ordered PtS0.5Se1.5 (Cm), freestanding sheet, 1 monolayer
functional: HSEsol
remark: doubtful: this k-mesh is coarse for a metal
CBM depth below vacuum: 4.45 eV

Al2KNbO6 (C2/c)
functional: PBEsol
separation of the closest pair of atoms: 1.803 Å

Ag3NbS2Se2 (Cmm2), Sb_Nb center, 1 out of 4
functional: r2SCAN+rVV10
calculated widest band gap in the vicinity of the Fermi level: 1.391 eV
calculated HOMO-LUMO energy gap ΔE_HL: 1.391 eV

BaGaZn3 (100) (I4mm), 6.7 Å thick film
functional: HSE06
vacuum work function: 3.17 eV

R-Nb2O5 (C2/m), (010) surface, 9.6 Å film
functional: BLYP
CBM depth below vacuum: 3.93 eV
lab value: Nb2O5 (phase not stated): electron affinity 4.25 eV

AgCl6CrRb2 (R-3), Se_Cl center, 1 out of 18
functional: PBEsol
total spin moment per cell: 8 μ_B
largest local magnetic moment (spin contribution): 2.775 μ_B

CrH6K3 (110) (Fm-3m), 11.9 Å thick film
functional: BLYP
largest local magnetic moment (spin contribution): 2.667 μ_B

AuCaLaZn (F-43m)
functional: HISS+SOC
electronic density of states near the Fermi level (within about 0.2 eV): 0.543 states/eV per atom
average electron speed at the Fermi level: 4.563 10⁵ m/s

NbWS3Se, sheet
functional: r2SCAN+SOC
remark: doubtful
vacuum work function: 6.00 eV

Cu2LaY (P4/mmm)
functional: r2SCAN
length of lattice vector a: 5.051 Å
length of lattice vector c: 3.513 Å

Cd3S2Te (11-20) (P3m1), 8.5 Å thick film
functional: HSE06
γ_surf: 0.25 J m⁻²

AlGa2Hf2 (Fdd2), neutral Al_Hf center, 30-atom simulation cell
functional: HSE12s
electronic density of states near the Fermi level (within about 0.4 eV): 0.375 states/eV per atom

NScTi (Pnma)
functional: PBEsol
calculated E_g: 0.00 eV

NbWOs6 (P-3m1)
functional: r2SCAN
electronic density of states near the Fermi level (within about 0.4 eV): 0.889 states/eV per atom

A15 SbV3, As_Sb center, 1 out of 8
functional: PBEsol
ΔE_sub: -0.83 eV

pseudobrookite O5Sc2Ti (001), 5.0 Å thick film
functional: vdW-DF3-opt1
remark: doubtful: it includes the strain energy of another functional's geometry
γ_surf: 1.60 J m⁻²

MgMnGe (P4/nmm), (100) surface, 5.7 Å film
functional: PBEsol
vacuum work function: 4.13 eV

GeSe4Sr3 (Pmn2_1), neutral V_Ge center, 32-atom cell, chemical potentials of the pure elements
functional: TM
remark: doubtful: it includes the strain energy of another functional's geometry
E_f: 1.26 eV

Ti3Ru3Ni2Al2 (Amm2), (010) surface, 6.2 Å film
functional: PBEsol
vacuum work function: 4.59 eV

CrGa3 (P4_2/mnm), neutral V_Cr center, 32-atom simulation cell
functional: r2SCAN
mean outward displacement of first-shell atoms from the defect site: -0.047 Å
largest displacement magnitude among host-lattice atoms: 0.186 Å

V8SeS3 (I4mm)
functional: MS-PBEl
electronic density of states near the Fermi level (within about 0.4 eV): 0.707 states/eV per atom

BaTeSe2 (C2/c)
functional: r2SCAN
average volume per atom: 34.0 Å^3/atom

O5TaV (Pmc2_1), neutral Cu_i center, 28-atom cell, chemical potentials of the pure elements
functional: PBEsol
remark: doubtful: it relaxed to a cell whose proportions differ from the given one's by over 8%
E_f: 1.16 eV

CaPtP (P-6m2), (11-20) surface, 10.0 Å film
functional: vdW-DF
vacuum work function: 3.74 eV